{"compound": "tetragonal FeIr2Zn", "space_group": "P4/mmm, #123", "system": "+3% biaxial strain in the (001) plane, other dimensions held", "method": "optB88-vdW", "computed band gap [eV]": 0.00}
{"compound": "tetragonal ordered TiIn0.5Al0.5", "space_group": "P4/mmm, #123", "system": "-0.8% biaxial strain in the (100) plane", "method": "hybrid DFT (HSE06)", "computed band gap [eV]": 0.00}
{"compound": "C11H15AuCl2N2O2", "space_group": "P1", "method": "HSE06+D3(BJ)", "computed band gap [eV]": 2.74}
{"compound": "hexagonal Sc3CuGa3Ge2", "space_group": "P-62m, #189", "method": "OFR2", "computed band gap [eV]": 0.00}
{"compound": "monoclinic Y2SSe2", "space_group": "C2/m, #12", "method": "CAM-B3LYP", "computed band gap [eV]": 4.96}
{"compound": "tetragonal CdSe", "space_group": "P42/mnm, #136", "system": "+3% biaxial strain in the (100) plane", "experimental value": "unstrained CdSe (P63mc): band gap 1.74 eV (300 K)", "method": "hybrid DFT (HSE06)", "computed band gap [eV]": 1.48}
{"compound": "tetragonal Co2MnAl4", "space_group": "I4mm, #107", "method": "HSE03", "remark": "not the ground state; doubtful", "computed band gap [eV]": 0.00}
{"compound": "rhombohedral PdCoSn6", "space_group": "R-3, #148", "method": "HSE12", "computed band gap [eV]": 0.00}